- ordered Mg0.5Zn0.5O (R-3m), (11-20) facet, thickness t = 7.5 Å: PBEsol mean NN distance 2.034 Å, geometric slab thickness excluding atomic radii 5.933 Å, closest atom–atom distance 1.994 Å
- Al2Ge2Y (P-3m1), neutral yttrium vacancy, 30-atom supercell, elemental reference states: PBEsol defect formation energy 2.66 eV
- Cl8K6Mn (Fm-3m): r2SCAN maximum site-projected spin moment 4.502 Bohr magnetons
- Au2Ge2MgTi (R3m): PBEsol heat of formation -0.37 eV/atom